First-principles data

We ran DFT-r2SCAN on Cs1 F2 (I4/mmm, tetragonal) and found that its average self-force constant of Cs is 36 N/m and its average self-force constant of F is 46 N/m.
When Mg2 Te3 (C2/c, monoclinic) is calculated with r2SCAN+rVV10, the average self-force constant of Mg is 58 N/m and the average self-force constant of Te is 85 N/m.
When F6 Li1 Rh1 (R-3, rhombohedral) is calculated with DFT-r2SCAN, the average self-force constant of Li is 39 N/m, the average self-force constant of Rh is 889 N/m and the average self-force constant of F is 149 N/m.
We ran r2SCAN+U on NiGaAlO4 (Imma) and found that its average self-force constant of Ni is 276 N/m, its average self-force constant of Ga is 337 N/m, its average self-force constant of Al is 296 N/m and its average self-force constant of O is 261 N/m.
We ran r2SCAN+rVV10 on AcPaS4 (P4/mmm) and found that its average self-force constant of Ac is 129 N/m, its average self-force constant of Pa is 157 N/m and its average self-force constant of S is 100 N/m.
When TlBaAsS4 (P21/m) is calculated with r2SCAN+rVV10, the average self-force constant of Tl is 23 N/m, the average self-force constant of Ba is 68 N/m, the average self-force constant of As is 325 N/m and the average self-force constant of S is 113 N/m.
When F7 In3 Zr1 (P1, triclinic) is calculated with r2SCAN+rVV10, the average self-force constant of In is 52 N/m, the average self-force constant of Zr is 430 N/m and the average self-force constant of F is 88 N/m.
We ran r2SCAN+rVV10 on C6H8CoO4 (C2/c, monoclinic) and found that its average self-force constant of Co is 170 N/m, its average self-force constant of H is 226 N/m, its average self-force constant of C is 816 N/m and its average self-force constant of O is 415 N/m.